Crystal & Symmetry & Case & Functional & Remark & Surface energy [J/m^2] \\
\hline
Co2PtNi4 (100) & Imm2, no. 44 & 3.8 Å thick & MACE-MPA-0 (machine-learned potential) & - & 2.28 \\
MgTiO3 (100) & P-1, no. 2 & 20.1 Å thick & MACE-MPA-0 (machine-learned potential) & - & 0.86 \\
K2CaSn2S4 (100) & C2/m, no. 12 & 19.5 Å thick & TM & doubtful: it includes the strain energy of another functional's geometry & 0.32 \\
Tl2Cu2HfS4 (010) & C2/m, no. 12 & 7.4 Å thick & r2SCAN & - & 0.45 \\